Computed values

compound & symmetry & system & functional & electron effective mass [m_e] \\
\hline
In₂AlP₃ & P3m1 & -0.8% [0001] uniaxial strain & PBE & 0.10 \\